{"compound": "CH2CH2I adsorbed on Ir(111) precovered with 2.5 Me-amd per nm²", "system": "1.61 nm² cell, Me-amd: N,N'-dimethylacetamidinate", "method": "rev-vdW-DF2", "d_min(C–Ir), adsorbate C to surface Ir [Å]": 2.13, "r(C–H) within the adsorbate [Å]": 1.10, "intramolecular C–C bond length of the adsorbed species [Å]": 1.48, "r(C–I) within the adsorbate [Å]": 2.31}